r2SCAN meta-GGA run on ZrNbMoN3 (P-3m1), substitutional In impurity at the Mo site, site fraction 1/8 finished: density of states within about 0.4 eV of the Fermi level = 0.388 states/eV per atom
HSE06 hybrid DFT run on Mg7In2Ga (P3m1), neutral vacant In site (8-fold site), 40-atom supercell finished: density of states within about 0.4 eV of the Fermi level = 0.263 states/eV per atom
r2SCAN meta-GGA run on LaRhGa (P6_3/mmc) finished: computed band gap = 0.00 eV
HSE06 hybrid DFT run on NbMo2Se6, neutral vacant Se site (next to 1 Mo and 2 Nb) in a sheet, 27-atom supercell, referenced to the pure elements (remark: doubtful: it includes the strain energy of another functional's geometry) finished: formation energy = 3.12 eV
DFT (PBEsol) run on Fr3Cu2AgSb2 (C2/m) finished: computed band gap = 1.06 eV
HSE06 hybrid DFT run on Zr2V3Pt (P6_3/mmc), (10-10) face, t_film = 4.4 Å (remark: doubtful: it includes the strain energy of another functional's geometry) finished: surface energy = 2.28 J/m2
r2SCAN meta-GGA run on MoAl12 (Im-3), V substituting for Mo, 1 in 4 finished: lattice constant a = 7.530 Å, mean distance from the doped site to its 12 nearest neighbours = 2.675 Å, change in volume per atom = -0.210 %
DFT (PBEsol) run on CaTaNbRu3 (I4/mmm) finished: bulk modulus = 152 GPa
PBEsol+SOC run on GdVO4 (I41/amd) finished: net magnetic moment = 1.16 μB/atom
r2SCAN+SOC run on PtNi3Al4 (I4/mmm), neutral Al-on-Pt antisite defect, 32-atom supercell finished: density of states within about 0.4 eV of the Fermi level = 0.373 states/eV per atom
DFT (PBEsol) run on Mg2ZnO3 (P4/nmm), (001) face, t_film = 12.7 Å finished: surface energy = 0.75 J/m2
r2SCAN meta-GGA run on ScIn2GaAl3N7 (Cm) finished: density = 4.984 g/cm³, mean distance to the nearest neighbour = 1.946 Å, lattice constant a = 10.90 Å, lattice constant b = 3.264 Å, lattice constant c = 9.850 Å, β of the conventional cell = 95.47 °
PET-OMat-S (machine-learned potential) run on InGaZnO4 (R3m), Sr substituting for In, 1 in 4 finished: substitution energy = -0.70 eV
r2SCAN+rVV10 run on W2MoTe6 (P-6m2), substitutional Bi impurity at the Mo site, site fraction 1/4 (remark: doubtful: the moment doesn't fit the electron count, so bands are partly filled on this k-mesh) finished: net spin moment of the cell = 2.556 μB, largest spin moment on one atom = 0.472 μB
r2SCAN+rVV10 run on LuPdAs (P31m), substitutional Ni impurity at the Pd site, site fraction 1/9 finished: substitution energy = 0.71 eV
HSE06 hybrid DFT run on Ba6Pt2Au (P-31m), (10-10) face, t_film = 20.5 Å finished: work function = 2.27 eV
HSE06 hybrid DFT run on ZrTiPt2Si2 (P-4m2), neutral Zr-on-Ti antisite defect, 48-atom supercell finished: computed widest gap near the Fermi level = 1.795 eV, computed gap between filled and empty levels = 1.795 eV
rMS-RPBEl run on LaPtBN (P4/nmm), (100) face, t_film = 9.5 Å (remark: doubtful) finished: density of states within about 0.2 eV of the Fermi level = 0.396 states/eV per atom
MACE-MPA-0 (machine-learned potential) run on Fe3CoPtNi5 (Pm) finished: formation energy = -0.05 eV/atom
rev-vdW-DF2 run on BaSb2O4 (C2/m) finished: density = 5.127 g/cm³, mean distance to the nearest neighbour = 2.078 Å, lattice constant a = 19.90 Å, lattice constant b = 4.275 Å, lattice constant c = 6.895 Å, β of the conventional cell = 100.8 °
DFT (PBEsol) run on BaIr4Ge6 (I-42m), (001) face, t_film = 9.0 Å finished: density of states within about 0.2 eV of the Fermi level = 0.453 states/eV per atom
r2SCAN meta-GGA run on NaCoF3 (Cmcm), (110) face, t_film = 11.4 Å finished: ionization energy = 5.12 eV
optB86b-vdW run on CaGa2O4 (Fd-3m), substitutional Na impurity at the Ca site, site fraction 1/4 finished: computed widest gap near the Fermi level = 2.783 eV, computed gap between filled and empty levels = 0.000 eV
r2SCAN+D3(BJ) run on HfZr3S8 (Cm) (remark: doubtful) finished: mean electron effective mass = 0.74 m_e